First-principles data

Within DFT (r2SCAN), KBrI6 (No. 166) (remark: doubtful: it relaxed to a cell whose proportions differ from the given one's by over 8%) is found to have a strong optical absorption onset E_onset at 10 μm⁻¹ of 1.909 eV, an optical reflectance for 589 nm light of 24.30 %, a refractive index at a wavelength of 589 nm of 2.851, an extinction coefficient κ (λ = 589 nm) of 0.484, a refractive index at a wavelength of 193 nm of 1.913 and an extinction coefficient κ (λ = 193 nm) of 0.797.
In experiments on unstrained TiSe2 (hexagonal, P-3m1), the density is 5.26 g/cm³. titanium diselenide (No. 186) (biaxial ε_∥ = -0.8%, (0001) plane) was studied in r²SCAN+D3(BJ), where its a-axis length equals 3.508 Å, its c equals 12.35 Å, its density equals 5.195 g/cm³, its mean distance to the closest neighbouring atom equals 2.540 Å, its distance from titanium to the closest atom in its first coordination shell equals 2.538 Å and its d_max from Ti to its first coordination shell equals 2.543 Å.
Within DFT (r2SCAN), SrIr3Ga2 (No. 191) ([1-100], [11-20] shear strain component = +3.38%) is found to have a mean distance to the closest neighbouring atom of 2.642 Å, a distance from gallium to the closest atom in its first coordination shell of 2.526 Å and a d_max from Ga to its first coordination shell of 2.549 Å.
Within HSE06+D3(BJ), sulfur (No. 139) is found to have a DOS within ~0.2 eV of E_F of 0.189 states/eV per atom and an average Fermi velocity of 14.83 10⁵ m/s.
Within HSE06+BSE, PbB2ZrO6 (No. 148) (under 4 GPa pressure) is found to have an E_b^exc of the direct-exciton ground state of 0.638 eV, a lowest bright exciton energy of 4.958 eV and an index of refraction at 589 nm (excitons included) of 2.151.
AgAl (Pm-3m) was studied in TPSS, where its DOS within ~0.2 eV of E_F equals 0.442 states/eV per atom and its average Fermi velocity equals 8.089 10⁵ m/s.
Within DFT (LDA), MnFeS2 (P-4m2) (-1.5% biaxial strain in the (001) plane, other dimensions held) (remark: not the ground state; doubtful) is found to have a strain energy per atom of 3.616 meV atom⁻¹ and a mean biaxial stress (tension positive) of -2.881 GPa.
TiPdAu (No. 107) (uniaxial strain ε = -2% along [110]) was studied in DFT-PBEsol, where its V/N equals 15.6 Å³/atom.
Pd2Cu3Ni2 (R3m) was studied in EAM (force field), where its bulk elastic modulus equals 136 GPa.
Within GW (G0W0 from r²SCAN), K2ZrTiO6 (No. 8) (uniaxial strain ε = +0.8% along [100]) is found to have a calculated lowest direct band-gap energy E_dir of 4.622 eV.
ZnAl5 (No. 65) (using the ZnGa5 cell parameters) was studied in DFT (r2SCAN), where its DOS within ~0.2 eV of E_F equals 0.376 states/eV per atom.
Within MACE-MPA-0 (machine-learned potential), HfZrIrCo (No. 216) (remark: not the ground state) is found to have a lowest zone-center optical phonon frequency (negative if imaginary) of 79.56 1/cm.